Calculated properties

* rutile CrO2 (100) surface (P42/mnm), 8.8 Å slab: LDA work function 6.25 eV
* Pt5HgP (P4/mmm), Fe substituting for Pt (12-fold site), 1 in 20: PBEsol density of states within about 0.4 eV of the Fermi level 0.487 states/eV per atom, spin polarisation near the Fermi level -22.84 %, net spin moment of the cell 3.503 μB, largest spin moment on one atom 3.083 μB
* LiMnAs (P4/nmm), Zn dopant on a Li site (ZnLi), 1 out of 8: LDA (remark: doubtful) density of states within about 0.4 eV of the Fermi level 0.357 states/eV per atom
* Mg5Zn2O7 (C2/m), neutral missing O atom (VO) (next to 3 Mg and 3 Zn), 56-atom host supercell: PBE0@PBE theoretical widest gap near the Fermi level 4.072 eV, theoretical gap between filled and empty levels 4.072 eV
* Al2NP (11-20) surface (R3m), 7.0 Å slab: HSE06 ionization energy 5.79 eV
* rock-salt BaO (001) surface (Fm-3m), 13.7 Å slab: WC electron affinity 0.47 eV; vs measured: BaO (Fm-3m): electron affinity 1 eV (single crystal, approximate value, optical)
* antifluorite Rb2Se (111) surface, 4.6 Å slab: HSE06@PBE theoretical band gap 2.43 eV
* Fe7Ru (P-6m2), Mo substituting for Fe (site 3 of 3), 1 in 21: MACE-MPA-0 (machine-learned potential) substitution energy -0.20 eV
* β-Sn3N4: SevenNet-l3i5 (machine-learned potential) formation energy 0.26 eV/atom
* Mg3ZnN (R-3m), neutral C at an interstitial site (C_i), 40-atom host supercell: PBE density of states within about 0.4 eV of the Fermi level 0.319 states/eV per atom
* ordered SnS1.5Te0.5 (R-3m): PET-OMAD-S+D3(BJ) (machine-learned potential) elastic constant C44 26.33 GPa, Poisson's ratio (Hill average) 0.247, longitudinal speed of sound in a polycrystal 3.770 km/s, transverse speed of sound in a polycrystal 2.186 km/s, elastic Debye temperature 251.4 K
* MnIn2O4 (I41/amd), N dopant on an O site (NO), 1 out of 16: HSE06 theoretical widest gap near the Fermi level 1.409 eV, theoretical gap between filled and empty levels 1.409 eV, net spin moment of the cell 1 μB, largest spin moment on one atom 4.136 μB
* ZnSe (P4/nmm): PBE+D3(BJ) bulk modulus 29 GPa; vs measured: ZnSe (zincblende, F-43m): bulk modulus 62 GPa (ultrasonic)
* VNbSe5 (P2/m): PBE (remark: doubtful: it includes the strain energy of another functional's geometry) formation energy -0.32 eV/atom
* L10 NiCu (110) surface, 13.8 Å slab: LDA work function 5.27 eV
* rhombohedral Bi2Se3 (R-3m), sheet, 3 layers: PBE0@PBE electron affinity 4.73 eV
* ordered In0.5Ga0.5Sb (P3m1): PET-OMAD-S (machine-learned potential) (remark: without LO-TO splitting) highest zone-center phonon frequency 197 cm-1
* ordered Si0.5Sn0.5 (P63mc): HSE06@PBE theoretical band gap 0.63 eV
* ordered Ba0.5Sr0.5Zr0.5Ti0.5O3 (F-43m): r2SCAN hole mass (harmonic mean over directions) 1.242 m_e, shear modulus (Hill average) 104.8 GPa, Young's modulus (Hill average) 262.1 GPa, highest zone-centre vibration of the computed cell 814.1 cm⁻¹, Poisson's ratio (Hill average) 0.250, longitudinal speed of sound in a polycrystal 7.427 km/s
* Ga2NP (11-20) surface (R3m), 7.0 Å slab: PBEsol ionization energy 5.32 eV
* BeCd4Se2Te3 (010) surface (Cm), 6.5 Å slab: PBEsol ionization energy 5.49 eV
* rhombohedral In2O3: HSE06@PBE theoretical smallest direct gap 2.681 eV; vs measured: In2O3 (Ia-3): optical gap 3.75 eV (undoped)
* NiPdGe2 (010) surface (Pmn21), 11.3 Å slab: PBE surface energy 1.37 J/m2
* Hf2TiGeO8 (P1): PBE energy of mixing from HfTiO4 and HfGeO4 in the Pc structure -0.020 meV/atom
* BaFI, sheet: PBE0@PBE theoretical band gap 6.15 eV
* WMoTe4 (Pmn21), sheet, 2 layers: PBE+D3(BJ) cleavage energy 0.59 J/m2
* ZrLi (100) surface (P4/nmm), 4.5 Å slab: PBEsol density of states within about 0.2 eV of the Fermi level 1.084 states/eV per atom
* ZrWCS (P-6m2), Br substituting for S (next to 6 Zr), 1 in 8: PBE density of states within about 0.4 eV of the Fermi level 0.429 states/eV per atom
* ordered Si0.5Ge0.25Sn0.25 (Pmm2), neutral Sn antisite on the Si site (SnSi) (next to 2 Si and 2 Sn), 32-atom supercell at +2% (001) epitaxial strain, {001} in tetragonal indexing: PBE theoretical gap between filled and empty levels 0.040 eV
* InGaNSb (P3m1), Sn dopant on a Ga site (SnGa), doped with 25% tin: WC density of states within about 0.4 eV of the Fermi level 0.257 states/eV per atom
* ordered Mg0.5Cd0.5Cl2 (C2/m), 2D form, 1-layer: PBE+D3(BJ) mean distance to the nearest neighbour 2.542 Å, height between the outermost atoms 2.890 Å, lattice constant a 3.716 Å, lattice constant b 6.483 Å
* Pb3Se2Te (100) surface (Immm), 6.7 Å slab: PBE ionization energy 4.44 eV